Simulation summary

B3As2Sb (Imm2, #44)
functional: HSE06@PBE
calculated energy gap: 1.4 eV